Simulation summary

crystal	symmetry	case	functional	remark	formation energy per atom [eV atom⁻¹]	measured
In3AlO6	Cm	-	PBE	-	-1.80	-
YAlPb	Cmcm	-	SevenNet-l3i5 (machine-learned potential)	doubtful: it relaxed to a cell whose proportions differ from the given one's by over 8%	-0.38	-
Co2Ag	P-3m1	-	vdW-DF-cx	-	0.31	-
Zr2Hf2C3N	R-3m	-	WC	doubtful: it includes the strain energy of another functional's geometry	-1.36	-
Nb2LiNaS6	R32	-	MACE-MPA-0 (machine-learned potential)	-	-0.82	-
TiNbSn2O6	I4mm	-	PBE	doubtful: it includes the strain energy of another functional's geometry	-2.05	-
Cu3Ru	C2/m	-	PBEsol	-	0.20	-
Al2HgSiO6	P-3m1	-	PBE+D3(BJ)	-	-2.03	-
ZrHfSnSrO6	R3m	-	WC	doubtful: it includes the strain energy of another functional's geometry	-2.95	-
NiMo2	P-3m1	-	PBEsol	-	0.26	-
CoFe7B4	Cmm2	-	revPBE	doubtful: it includes the strain energy of another functional's geometry	-0.26	-
ZrMg14Ca	P-6m2	-	r²SCAN	doubtful: it includes the strain energy of another functional's geometry	0.04	-
Sb2SSeTe	R3m	-	PBE+D3(BJ)	-	-0.25	-
ZrTi4N5	R-3m	-	r²SCAN	doubtful: it includes the strain energy of another functional's geometry	-1.91	-
In6GeS	P-6m2	-	PBE	-	0.07	-
Sb2POF	P4/nmm	-	LDA	-	-1.07	-
NbYO4	P2/c	-	PBE	-	-3.21	-
NbWS3Te	P3m1	-	PBE+D3(BJ)	-	-0.82	-
SiC	P-6m2	-	optB86b-vdW	-	1.03	SiC (cubic, beta, F-43m): formation enthalpy = -65.3 kJ/mol (298.15 K)
Ga3NPAs	Cm	-	PBEsol	-	-0.20	-
Mg2BaSb2	P-3m1	-	r²SCAN	-	-0.95	-
Si6CSn5	Cm	-	PBE	-	0.28	-
Pb2OFCl	Cmme	-	PBE	-	-1.60	-
Pt6Ge2Si	P-6	-	SCAN	-	-0.52	-
HgI	P6_3mc	-	rev-vdW-DF2	-	-0.20	Hg2I2 (D3_1 type, I4/mmm): formation enthalpy = -119.1 kJ/mol (298.15 K)
SnTiBa2O6	Fm-3m	-	MACE-MPA-0 (machine-learned potential)	-	-2.78	-
SnCSi2O8	Pmmm	-	LDA	-	-1.69	-
AlGa2PSb2	Imm2	-	rSCAN	doubtful: it includes the strain energy of another functional's geometry	-0.31	-
PbSiCSn	R3m	-	rev-vdW-DF2	-	0.45	-
La2RuAlO6	C2/m	-	r²SCAN	doubtful: it includes the strain energy of another functional's geometry	-3.03	-
ordered Ta0.5Nb0.5Ru	I4/mmm	-	LDA	doubtful: it includes the strain energy of another functional's geometry	-0.20	-
MgZnBr4	-	sheet	LDA	-	-1.42	-